DFT results

Cs₂PtF₄Cl₂(100) slab in I4/mmm, 3.5 Å thick film
functional: MGGAC
ionization potential: 7.15 eV

Al4N2PAs in P3m1, (11-20) surface, 5.3 Å film
functional: HLE17
ionization potential: 6.41 eV

K₂AgVS₄(010) slab in Fddd, 9.6 Å thick film
functional: PBEsol
ionization potential: 4.82 eV

Y2PbTe4 in C2/m, (001) surface, 6.8 Å film
functional: HSE12+SOC
ionization potential: 5.93 eV

Hf₃PtSe₈ in C2/m, free-standing 2D crystal, 1L nanosheet
functional: N12
ionization potential: 5.07 eV

HgZnS₂(010) slab in Cm, 7.9 Å thick film
functional: HSE06
ionization potential: 6.44 eV

Ga₂Al₃Sb₅(100) slab in I4̄m2, 4.3 Å thick film
functional: LDA
ionization potential: 5.21 eV

CoAsS in Pca21, (010) surface, 5.5 Å film
functional: HSEsol
ionization potential: 5.68 eV

CeO₂, (111)-oriented film, t ≈ 9 Å, outermost O atoms replaced with S
functional: MS0
ionization potential: 7.85 eV

GeSi₂(001) slab in Pmna, H-capped slab of thickness 5.5 Å
functional: HSE06
ionization potential: 5.55 eV

SrNiO₃(101̄0) slab in P6₃mc, 9.3 Å thick film
functional: r2SCAN
ionization potential: 4.49 eV

CaMgF₄(110) slab in C2/c, 9.6 Å thick film
functional: GAM
ionization potential: 7.24 eV

Cd2Zn2S3Se in R3m, (11-20) surface, 4.0 Å film
functional: r2SCAN+D4
ionization potential: 6.20 eV

KSrRhH₆(110) slab in F4̄3m, 8.1 Å thick film
functional: LDA
ionization potential: 5.04 eV

LiCrSe₂(112̄0) slab in R3̄m, 11.0 Å thick film
functional: HSE06
ionization potential: 5.45 eV

MgZnSe₂(010) slab in Pmc2₁, 7.1 Å thick film
functional: HSE06
ionization potential: 6.56 eV